Simulation summary

Task: estimate the r2SCAN+rVV10 result for Fe4Mn3 (R3m, #160) (remark: not the ground state).
Answer: near-Fermi-level density of states (DOS, window half-width ≈ 0.4 eV) 0.827 states/eV per atom, spin polarization around the Fermi energy -60.67 % and max. atomic spin moment m_s 3.694 μ_B